Calculated properties

Calculations on TlGd₃O₆ in C2/m, #12 with r2SCAN meta-GGA yield a density of 8.88 g/cm³ and a cohesive energy of 6.10 eV/atom.

Experiment gives CsI (Pm-3m) a band gap of 6.2 eV. With DFT (PBE), we obtain for CsI in I4/mmm a calculated least direct gap of 3.84 eV.

Calculations on LiAgB₂S₅ in C222₁, #20 with r2SCAN meta-GGA yield a volume of 20.5 Å³/atom.

Calculations on Mg₂SnGeP₄ in I4̄, #82 with r2SCANh yield a volume of 23.4 Å³/atom.

With HSEsol, we obtain for NaInTe2 in I-4m2 an energy of formation of -0.62 eV/atom.

In experiments on La2Se3 (I-43d), the cohesive energy is 5.11 eV per atom (heats of formation). In experiments on La2Se3 (cubic, I-43d), the density is 6.15 g/cm³. With r2SCAN meta-GGA, we obtain for La₂Se₃ in P3̄m1, #164 a density of 5.62 g/cm³, an energy above competing phases of 83 meV/atom and a cohesive energy of 5.35 eV/atom.

Calculations on KCuIn₂Se₄ in Cc, #9 with r2SCAN meta-GGA yield a density of 4.68 g/cm³, an energy above competing phases of 52 meV/atom and a cohesive energy of 3.24 eV/atom.

With r2SCAN meta-GGA, we obtain for NaCrVF₆ in R3, #146 a density of 3.47 g/cm³, an energy above competing phases of 19 meV/atom and a cohesive energy of 4.68 eV/atom.

With HSEsol, we obtain for ordered Ba₀.₅Sr₀.₅O in P6₃/mmc, #194 an energy of formation of -2.74 eV/atom.

As measured, CoI2 (P-3m1) has a cohesive energy of 2.52 eV per atom (heats of formation). As measured, CoI2 (β) has a density of 5.45 g/cm³ (298 K). Calculations on CoI₂ in P4₂/nmc, #137 with r2SCAN+rVV10 yield a density of 5.02 g/cm³, an energy above competing phases of -94 meV/atom and a cohesive energy of 2.89 eV/atom.

With r2SCAN meta-GGA, we obtain for Co3MnN4 in I-42m a volume of 9.9 Å³/atom.

Calculations on Nb₃ReFe₃ in P6/mmm, #191 with r2SCAN meta-GGA yield a density of 10.23 g/cm³, an energy above competing phases of 95 meV/atom, a cohesive energy of 5.88 eV/atom and a states at Fermi level of 0.81 per eV per atom.

Calculations on LiCo2FeS4 in Pc with r2SCAN meta-GGA yield an energy of formation of -0.71 eV/atom.

With r2SCAN meta-GGA, we obtain for Lu3GaC in Pm-3m a shear modulus of 83.6 GPa and a Young's modulus of 194 GPa.

With r2SCAN+rVV10, we obtain for Te6ICl2 in Cm a density of 5.25 g/cm³, an energy above competing phases of 24 meV/atom and a cohesive energy of 2.35 eV/atom.

With HSE06 hybrid DFT, we obtain for HBr₃ in P1̄, #2 a calculated band gap of 2.79 eV.